DFT results

ordered SnS0.5Se0.25Te0.25 in Cm by LDA -> heat of formation -0.38 eV per atom
Ta2CrMn2Fe in C2/m by rVV10 (remark: doubtful: it includes the strain energy of another functional's geometry) -> heat of formation -0.21 eV per atom
ZnP2 (zinc diphosphide) in I4122 by PET-MAD-S 1.6 (machine-learned potential) -> heat of formation -0.23 eV per atom; vs experiment: ZnP2 (tetragonal, P41212): formation enthalpy -101.7 kJ/mol (298 K)
K1 Na2 P1 in Pmmn by GGA-PBEsol -> heat of formation -0.29 eV per atom
BaCaTe2 in R3m by rev-vdW-DF2 (remark: doubtful: it includes the strain energy of another functional's geometry) -> heat of formation -1.70 eV per atom
Mo1 N1 V1 in P3m1 by WC -> heat of formation -0.66 eV per atom
La1 Pt2 Si1 in R-3m by r²SCAN -> heat of formation -1.11 eV per atom
Mo1 Nb1 Se3 Te1 in P3m1 by HSE06+D3(BJ) -> heat of formation -0.75 eV per atom
ordered Cd0.8Zn0.2S in I-4m2 by PET-OMAD-S (machine-learned potential) -> heat of formation -0.66 eV per atom
Rh4Co in I4/m by r²SCAN -> heat of formation 0.03 eV per atom
AuCu in R-3m by WC (remark: doubtful: it includes the strain energy of another functional's geometry) -> heat of formation 0.06 eV per atom; vs experiment: AuCu (AuCu I, P4/mmm): formation enthalpy -17.9 kJ/mol (298 K)
CaYSe2 in R-3m by BEEF-vdW -> heat of formation -1.88 eV per atom
L12 NiAu3 by RPA@PBEsol (remark: doubtful: it includes the strain energy of another functional's geometry) -> heat of formation 0.08 eV per atom
F5 In1 Sn1 in Immm by r2SCAN+SOC -> heat of formation -2.43 eV per atom
B4 Mo1 Si1 in P6/mmm by r²SCAN -> heat of formation 0.21 eV per atom
Ba3PtAu2As3 in R32 by r2SCAN+D3(BJ) -> heat of formation -1.10 eV per atom